Relaxed structures from a DFT study of the reaction NH3(g) → NH2* + H* (dissociative adsorption; NH2 goes to the Al atom and H to the As atom) at two bonded surface atoms (bare Al and bare As) on clean AlAs(110)

They can include metastable forms, forms that only their symmetry keeps from distorting, and reference structures, such as a clean host or a free molecule. Many lattices were held, and may come from another functional. Learned potentials proposed many of the starting structures, and made any amorphous part.

A slab (30 Al, 30 As, 15 H and 1 N atoms), relaxed in r2SCAN+rVV10 with the first 24 atoms held:
76
Lattice="12.0183 0 0 0 11.331 0 0 0 25" pbc="T T F"
H 0 0.912 6
H 4.006 0.912 6
H 8.012 0.912 6
H 2.003 3.366 6.041
H 6.009 3.366 6.041
H 10.015 3.366 6.041
H 0 6.578 6
H 4.006 6.578 6
H 8.012 6.578 6
H 2.003 9.031 6.041
H 6.009 9.031 6.041
H 10.015 9.031 6.041
Al 0 0 7.29
Al 4.006 0 7.29
Al 8.012 0 7.29
As 2.003 4.249 7.29
As 6.009 4.249 7.29
As 10.015 4.249 7.29
Al 0 5.665 7.29
Al 4.006 5.665 7.29
Al 8.012 5.665 7.29
As 2.003 9.915 7.29
As 6.009 9.915 7.29
As 10.015 9.915 7.29
As 8.014 1.348 9.314
As 12.016 1.348 9.314
As 4.007 1.352 9.312
Al 2.001 2.762 9.268
Al 6.012 2.764 9.27
Al 10.015 2.763 9.267
As 0 7.01 9.319
As 4.007 7.006 9.314
As 8.013 7.01 9.318
Al 2.006 8.421 9.261
Al 6.007 8.422 9.261
Al 10.015 8.425 9.267
As 2.001 4.15 11.301
As 10.014 4.15 11.303
As 6.012 4.152 11.301
Al 0 5.58 11.292
Al 4.006 5.572 11.283
Al 8.012 5.582 11.292
As 2.002 9.833 11.282
As 6.01 9.834 11.281
As 10.015 9.824 11.297
Al 4.006 11.262 11.285
Al 8.014 11.257 11.288
Al 12.016 11.257 11.287
As 0.014 1.36 13.295
As 4.007 1.376 13.289
As 8 1.36 13.296
As 0.003 7.025 13.294
As 4.006 7.002 13.253
As 8.008 7.025 13.295
Al 2.022 8.433 13.327
Al 5.99 8.435 13.328
Al 2.01 2.809 13.398
Al 6.004 2.811 13.398
Al 10.016 2.773 13.378
Al 10.015 8.438 13.362
Al 0.009 5.165 14.842
Al 8.005 5.164 14.842
Al 8.026 10.836 14.834
Al 12.008 10.839 14.835
Al 4.008 10.855 14.821
Al 4.007 5.419 15.114
As 2.017 4.039 15.506
As 5.996 4.039 15.508
As 10.017 4.009 15.501
As 2.01 9.672 15.473
As 6.005 9.672 15.475
As 10.017 9.659 15.51
H 3.204 7.386 16.536
N 4.001 6.742 16.615
H 4.832 7.344 16.583
H 3.963 6.312 17.537

A slab (30 Al, 30 As, 15 H and 1 N atoms), relaxed in r2SCAN+rVV10 with the first 24 atoms held:
76
Lattice="12.0183 0 0 0 11.331 0 0 0 25" pbc="T T F"
H 0 0.912 6
H 4.006 0.912 6
H 8.012 0.912 6
H 2.003 3.366 6.041
H 6.009 3.366 6.041
H 10.015 3.366 6.041
H 0 6.578 6
H 4.006 6.578 6
H 8.012 6.578 6
H 2.003 9.031 6.041
H 6.009 9.031 6.041
H 10.015 9.031 6.041
Al 0 0 7.29
Al 4.006 0 7.29
Al 8.012 0 7.29
As 2.003 4.249 7.29
As 6.009 4.249 7.29
As 10.015 4.249 7.29
Al 0 5.665 7.29
Al 4.006 5.665 7.29
Al 8.012 5.665 7.29
As 2.003 9.915 7.29
As 6.009 9.915 7.29
As 10.015 9.915 7.29
As 0.003 1.343 9.317
As 4.006 1.347 9.315
As 8.017 1.354 9.309
Al 2.005 2.762 9.263
Al 6.01 2.761 9.265
Al 10.02 2.763 9.266
As 4.005 7.002 9.326
As 8.009 7.009 9.317
As 12.017 7.015 9.314
Al 2.008 8.422 9.266
Al 6.004 8.421 9.261
Al 10.01 8.422 9.262
As 2.003 4.168 11.286
As 6.015 4.164 11.288
As 10.018 4.163 11.296
Al 0 5.594 11.289
Al 4.018 5.585 11.314
Al 8.014 5.593 11.298
As 2.005 9.809 11.303
As 6.017 9.835 11.274
As 10.003 9.81 11.292
Al 4.005 11.25 11.286
Al 12.012 11.224 11.274
Al 8.013 11.26 11.278
As 11.988 1.33 13.272
As 3.997 1.372 13.279
As 7.985 1.374 13.27
Al 1.962 2.741 13.305
As 0.009 7.031 13.298
As 4.045 7.029 13.291
As 8.008 7.015 13.314
Al 5.986 2.818 13.367
Al 9.995 2.77 13.354
Al 2.04 8.444 13.39
Al 10.011 8.442 13.373
Al 6.017 8.482 13.351
H 2.651 5.148 14.578
Al 11.899 5.162 14.816
Al 12.009 10.825 14.833
Al 4.019 10.857 14.828
Al 8.014 10.863 14.822
Al 7.988 5.145 14.861
Al 4.421 5.753 15.346
As 1.942 4.041 15.412
As 6.019 3.964 15.522
As 9.972 3.955 15.514
As 2.012 9.698 15.509
As 6.021 9.695 15.496
As 10.005 9.675 15.503
N 4.11 6.68 16.816
H 3.603 7.553 16.851
H 4.331 6.364 17.749

A slab (30 Al, 30 As, 15 H and 1 N atoms), relaxed in r2SCAN+rVV10 with the first 24 atoms held:
76
Lattice="12.0183 0 0 0 11.331 0 0 0 25" pbc="T T F"
H 0 0.912 6
H 4.006 0.912 6
H 8.012 0.912 6
H 2.003 3.366 6.041
H 6.009 3.366 6.041
H 10.015 3.366 6.041
H 0 6.578 6
H 4.006 6.578 6
H 8.012 6.578 6
H 2.003 9.031 6.041
H 6.009 9.031 6.041
H 10.015 9.031 6.041
Al 0 0 7.29
Al 4.006 0 7.29
Al 8.012 0 7.29
As 2.003 4.249 7.29
As 6.009 4.249 7.29
As 10.015 4.249 7.29
Al 0 5.665 7.29
Al 4.006 5.665 7.29
Al 8.012 5.665 7.29
As 2.003 9.915 7.29
As 6.009 9.915 7.29
As 10.015 9.915 7.29
As 8.014 1.348 9.315
As 12.016 1.348 9.314
As 4.007 1.352 9.312
Al 2.001 2.761 9.267
Al 6.013 2.763 9.268
Al 10.015 2.763 9.267
As -0.001 7.01 9.318
As 4.006 7.006 9.314
As 8.012 7.01 9.318
Al 2.005 8.422 9.262
Al 6.006 8.422 9.261
Al 10.015 8.426 9.267
As 2.001 4.15 11.299
As 10.015 4.149 11.303
As 6.011 4.15 11.301
Al 0.001 5.58 11.29
Al 4.006 5.572 11.282
Al 8.011 5.581 11.291
As 2.001 9.834 11.282
As 6.009 9.834 11.282
As 10.014 9.825 11.298
Al 4.005 11.262 11.285
Al 8.012 11.257 11.289
Al 12.016 11.257 11.288
As 0.013 1.36 13.296
As 4.006 1.375 13.291
As 7.998 1.359 13.298
As 0.003 7.024 13.293
As 4.004 7.003 13.253
As 8.007 7.025 13.294
Al 2.02 8.434 13.328
Al 5.989 8.434 13.328
Al 2.009 2.81 13.398
Al 6.002 2.81 13.399
Al 10.014 2.77 13.379
Al 10.015 8.437 13.362
Al 0.008 5.164 14.842
Al 8.003 5.164 14.841
Al 8.024 10.835 14.835
Al 12.005 10.836 14.834
Al 4.005 10.854 14.823
Al 4.004 5.421 15.114
As 2.016 4.039 15.507
As 5.993 4.041 15.506
As 10.014 4.009 15.499
As 2.007 9.671 15.475
As 6.003 9.67 15.476
As 10.016 9.656 15.51
N 4.003 6.742 16.619
H 3.189 7.366 16.563
H 4.819 7.364 16.566
H 4.001 6.309 17.54
